| compound | space group | method | result |
|---|---|---|---|
| AlGa₂NaF₆ | Fm-3m | HSE06 | computed smallest direct gap 5.14 eV |
| Rb₂TlLuP₂O₈ | P-3m1 | r²SCAN | mass per unit volume 5.51 g/cc; E_compound − E_competing phases 20 meV per atom; E_coh 5.27 eV/atom |
| Al₃O₃N | Ima2 | r²SCAN | bulk modulus 232 GPa |
| Co₂Ba₂O₅ | C2/c | r2SCAN+U | maximum on-site magnetic moment 2.80 Bohr magnetons; magnetization 0.00 T; energy gain of the FM state over the most stable alternative spin configuration -229 meV per magnetic atom |
| FePb₂FrO₆ | Pm | r2SCAN+U | maximum on-site magnetic moment 4.00 Bohr magnetons; magnetization 0.00 T; energy gain of the FM state over the most stable alternative spin configuration -4 meV per magnetic atom |
| kagome Sn₂Fe₃ | - | r²SCAN | average volume per atom 16.4 A^3/atom |
| MnMgO₃ ilmenite | - | r2SCAN+rVV10 | average volume per atom 9.6 A^3/atom |
| ReWB | P4/mbm | r²SCAN | average volume per atom 11.9 A^3/atom |